Computed values

HISS predicts that NiGe2 [Fm-3m] has a max. Γ phonon freq. (computed cell) of 215.7 cm-1, a Poisson's ratio (Voigt–Reuss–Hill average) of 0.362, a polycrystalline longitudinal sound velocity of 4.892 km s⁻¹, a transverse acoustic velocity v_T in polycrystalline form of 2.272 km s⁻¹ and a Debye temperature derived from elastic moduli of 309.1 K.